DFT results

amorphous SiO2 with 4.1 OH per nm², band of the Si-O stretch of O bonded to Hf and Si (the lower in wavenumber of 2 such; one mode per cell) at the reacting site after the step (O)2Hf(NEtMe)2* + H2O → (O)2Hf(NEtMe)(OH)* + HNEtMe (earlier: Hf(NEtMe)4 binds at O-H and loses NEtMe as HNEtMe, then the grafted group loses NEtMe as HNEtMe to another O-H), 1.5 nm² cell by rev-vdW-DF2 (remark: not checked against measurements; one small patch, and a learned potential made the glass; the product may have lower forms) → infrared intensity (per cell, field normal to the surface) 11 km/mol